Calculated properties

Compound	Symmetry	Case	Functional	Remark	Result
W5S6Se4	Cm	-	DFT (LDA)	-	direction-averaged hole mass m_h (harmonic mean) 0.741 mₑ
LaAgO2 (lanthanum silver oxide)	R-3m, rhombohedral	on the lattice of LuAgO2	DFT (PBE)	-	direction-averaged hole mass m_h (harmonic mean) 0.584 mₑ
Ge2HfN4	Pm, monoclinic	+1.5% biaxial strain in the (010) plane	DFT (PBEsol)	doubtful	direction-averaged hole mass m_h (harmonic mean) 1.519 mₑ; strain energy per atom 5.496 meV per atom
Y6ScAlN8 (yttrium scandium aluminum nitride)	C2/m, monoclinic	-	RPBE	doubtful: the gap is so narrow that the bands may be inverted	direction-averaged hole mass m_h (harmonic mean) 0.391 mₑ
huntite-type LaFe3B4O12	-	-0.75% biaxial strain in the (0001) plane	DFT (PBEsol)	not the ground state; doubtful	direction-averaged hole mass m_h (harmonic mean) 3.234 mₑ
HfZr2O6 (hafnium zirconium oxide)	P-3m1, trigonal	at 4 GPa	DFT (PBE)	-	direction-averaged hole mass m_h (harmonic mean) 0.719 mₑ
CaZn2P2	P-3m1	-0.75% biaxial strain in the (11-20) plane	PBE+D3	-	direction-averaged hole mass m_h (harmonic mean) 0.228 mₑ; strain energy per atom 0.962 meV per atom; half-trace of the in-plane stress tensor (compression negative) -1.159 GPa
AuCu2I3 (gold copper iodide)	P3m1, trigonal	-	DFT (PBE)	-	direction-averaged hole mass m_h (harmonic mean) 0.360 mₑ
GeSb2SeTe3	R3m	-	DFT (r2SCAN)	-	direction-averaged hole mass m_h (harmonic mean) 0.089 mₑ
YScInN3 (yttrium scandium indium nitride)	Imm2, orthorhombic	-	DFT (PBE)	doubtful	direction-averaged hole mass m_h (harmonic mean) 0.646 mₑ
Li2BiNbO6 (lithium bismuth niobium oxide)	Amm2, orthorhombic	+3% uniaxial strain along [010]	DFT (PBE)	-	direction-averaged hole mass m_h (harmonic mean) 2.994 mₑ; strain energy per atom 1.915 meV per atom; uniaxial stress σ (positive in tension) 1.402 GPa
fluorite-type barium chloride	-	+0.5% uniaxial strain along [001]	PBE+D3(BJ)	doubtful	direction-averaged hole mass m_h (harmonic mean) 1.176 mₑ
SrCaHf2O6 (strontium calcium hafnium oxide)	I-42m, tetragonal	-3.6% biaxial strain in the (001) plane	DFT (PBEsol)	doubtful	direction-averaged hole mass m_h (harmonic mean) 0.836 mₑ
ScSiGeNbO8	I-4m2, tetragonal	-	DFT (r2SCAN)	-	direction-averaged hole mass m_h (harmonic mean) 3.114 mₑ
RbKMnF4	I4mm	-	DFT (PBEsol)	-	direction-averaged hole mass m_h (harmonic mean) 1.151 mₑ; maximum spin magnetic moment on a single atom 4.444 μB
hexagonal lanthanum oxide	-	+0.75% biaxial strain in the (10-10) plane	DFT (PBEsol)	doubtful	direction-averaged hole mass m_h (harmonic mean) 1.515 mₑ